First-principles data

HSE06 with spin-orbit coupling where it matters, averaged at 300 K, over all directions run on Ag2MgSiS4 in I-42m finished: HSE06 mean hole effective mass mh* = 1.34 m_e
DFT (r2SCAN) run on Ca3CePt4 in Pm, no. 6 finished: net spin moment = 0.0 μ_B/atom